First-principles data

## glassy InGaZnO4, Ga atom (bonded to 4 O at 1.81 to 1.87 Å) (the higher in coupling of 2 such), undefected host, quenched structure no. 5
r2SCAN with semicore states results
remark: such values missed their lab check; a learned potential made the glass
C_Q (e²qQ/h) of ⁷¹Ga: 17.8 MHz